{"formula": "capture of a free electron by vapor-phase RuH(CO)₃ with dissociation to RuH(CO)₂⁻ + CO", "xc": "ωB97M-V//ωB97X-D3(BJ)", "remark": "not checked against measurements; unsure, as CCSD(T) disagrees", "thermochemical threshold at 0 K [eV]": -0.02}
{"formula": "the gas-phase dissociative electron attachment e⁻ + GeHEt2 → GeHEt⁻ + C2H5", "xc": "ωB97M-V//ωB97X-D3(BJ)", "remark": "not checked against measurements", "thermochemical threshold at 0 K [eV]": 1.14}
{"formula": "the gas-phase dissociative ionization e⁻ + Sn(OMe) → Sn⁺ + OCH3 + 2 e⁻", "xc": "PBE0-D3(BJ)//ωB97X-D3(BJ)", "remark": "not checked against measurements", "thermochemical threshold at 0 K [eV]": 10.15}
{"formula": "gas-phase ion-pair formation e⁻ + SnMeCl2 → SnCl2⁻ + CH3⁺ + e⁻", "xc": "B2GP-PLYP-D3(BJ)//ωB97X-D3(BJ)", "remark": "not checked against measurements", "thermochemical threshold at 0 K [eV]": 9.08}
{"formula": "gas-phase dissociative electron attachment e⁻ + CF3CH=CHCF3 → CF3CHCH + CF3⁻", "case": "parent molecule: (E)-1,1,1,4,4,4-hexafluoro-2-butene", "xc": "r2SCAN-D4//ωB97X-D3(BJ)", "remark": "not checked against measurements", "thermochemical threshold at 0 K [eV]": 2.79}
{"formula": "dissociative ionization of gas-phase SeO₂F by electron impact to give SeO₂⁺ + F + 2e⁻", "xc": "B2GP-PLYP-D3(BJ)//ωB97X-D3(BJ)", "remark": "not checked against measurements", "thermochemical threshold at 0 K [eV]": 13.42}
{"formula": "gas-phase ion-pair formation e⁻ + BCl2(StBu) → BCl2⁻ + StBu⁺ (rearranged) + e⁻", "xc": "r2SCAN-D4//ωB97X-D3(BJ)", "remark": "not checked against measurements", "thermochemical threshold at 0 K [eV]": 9.34}
{"formula": "gas-phase electron-impact dissociative ionization Mg(SiH₃)₂ + e⁻ → SiH₃⁺ + Mg(SiH₃) + 2e⁻", "xc": "CCSD(T)//ωB97X-D3(BJ)", "remark": "not checked against measurements", "thermochemical threshold at 0 K [eV]": 10.64}
{"formula": "gas-phase DEA reaction IrHF₃ + e⁻ → IrF₃ + H⁻", "xc": "CCSD(T)//ωB97X-D3(BJ)", "remark": "not checked against measurements", "thermochemical threshold at 0 K [eV]": 1.77}
{"formula": "gas-phase DEA reaction SiF₂ClBr + e⁻ → SiFClBr + F⁻", "xc": "CCSD(T)//ωB97X-D3(BJ)", "remark": "not checked against measurements", "thermochemical threshold at 0 K [eV]": 3.41}
{"formula": "the gas-phase dissociative ionization e⁻ + SbCl2(NCO) → SbCl2⁺ + NCO + 2 e⁻", "xc": "r2SCAN-D4//ωB97X-D3(BJ)", "remark": "not checked against measurements", "thermochemical threshold at 0 K [eV]": 11.59}
{"formula": "gas-phase DEA reaction CHF₃ + e⁻ → CHF₂ + F⁻", "xc": "B2GP-PLYP-D3(BJ)//ωB97X-D3(BJ)", "remark": "not checked against measurements", "thermochemical threshold at 0 K [eV]": 1.96}
{"formula": "electron-impact ion-pair formation from gas-phase CoF₂(NH₂) producing CoF₂⁻ and NH₂⁺", "xc": "B2GP-PLYP-D3(BJ)//ωB97X-D3(BJ)", "remark": "not checked against measurements; spin-contaminated", "thermochemical threshold at 0 K [eV]": 10.80}
{"formula": "gas-phase ion-pair dissociation e⁻ + SbF₅ → SbF₄⁺ + F⁻ + e⁻", "xc": "B2GP-PLYP-D3(BJ)//ωB97X-D3(BJ)", "remark": "not checked against measurements", "thermochemical threshold at 0 K [eV]": 10.71}
{"formula": "the gas-phase dissociative electron attachment e⁻ + Si3H8 → Si2H5 + SiH3⁻", "xc": "r2SCAN-D4//ωB97X-D3(BJ)", "remark": "not checked against measurements", "thermochemical threshold at 0 K [eV]": 1.69}
{"formula": "gas-phase DEA reaction SnCl(NH₂)₂ + e⁻ → Sn(NH₂)₂ + Cl⁻", "xc": "B2GP-PLYP-D3(BJ)//ωB97X-D3(BJ)", "remark": "not checked against measurements", "thermochemical threshold at 0 K [eV]": -1.53}
{"formula": "gas-phase ion-pair dissociation e⁻ + GeH₂(AsH₃) → GeH(AsH₃)⁺ + H⁻ + e⁻", "xc": "B2GP-PLYP-D3(BJ)//ωB97X-D3(BJ)", "remark": "not checked against measurements", "thermochemical threshold at 0 K [eV]": 9.03}
{"formula": "the gas-phase dissociative ionization e⁻ + SiCl2I2 → SiClI2 + Cl⁺ + 2 e⁻", "xc": "B2GP-PLYP-D3(BJ)//ωB97X-D3(BJ)", "remark": "not checked against measurements", "thermochemical threshold at 0 K [eV]": 17.22}
{"formula": "the gas-phase ion-pair formation e⁻ + SOCl → SO⁺ + Cl⁻ + e⁻", "xc": "PBE0-D3(BJ)//ωB97X-D3(BJ)", "remark": "not checked against measurements", "thermochemical threshold at 0 K [eV]": 9.44}
{"formula": "the gas-phase dissociative ionization e⁻ + CuCp(SMe2) → CuCp⁺ + Me2S + 2 e⁻", "xc": "B2GP-PLYP-D3(BJ)//ωB97X-D3(BJ)", "remark": "not checked against measurements", "thermochemical threshold at 0 K [eV]": 9.34}
{"formula": "gas-phase ion-pair dissociation e⁻ + CrBr₃ → CrBr₂⁺ + Br⁻ + e⁻", "xc": "r2SCAN-D4//ωB97X-D3(BJ)", "remark": "not checked against measurements", "thermochemical threshold at 0 K [eV]": 8.36}
{"formula": "dissociative ionization of gas-phase WCl₂Br₂ by electron impact to give WClBr₂⁺ + Cl + 2e⁻", "xc": "ωB97M-V//ωB97X-D3(BJ)", "remark": "not checked against measurements; a ground state's spin is unsure", "thermochemical threshold at 0 K [eV]": 11.98}
{"formula": "gas-phase dissociative electron attachment e⁻ + tmeda → (CH3)2NCH2CH2N(CH2)CH3 + H⁻", "case": "parent molecule: tetramethylethylenediamine", "xc": "CCSD(T)//ωB97X-D3(BJ)", "remark": "not checked against measurements", "thermochemical threshold at 0 K [eV]": 3.18}
{"formula": "the gas-phase dissociative electron attachment e⁻ + InMe2(SiCl3) → InMe(SiCl3) + CH3⁻", "xc": "ωB97M-V//ωB97X-D3(BJ)", "remark": "not checked against measurements", "thermochemical threshold at 0 K [eV]": 2.66}